Computed values

Compound, Symmetry, System, Method, Work function [eV]
IrCu, P-6m2, "(11-20) slab, 5.3 Å thick", WC, 5.10
Ga2AlAsSb2, I-4m2, "(100) slab, 5.3 Å thick", PBEsol, 4.36
B2 CoFe, Pm-3m, "(110) slab, 9.9 Å thick", r2SCAN, 4.96
FeCoMn2, F-43m, "(110) slab, 4.0 Å thick", PBEsol, 4.52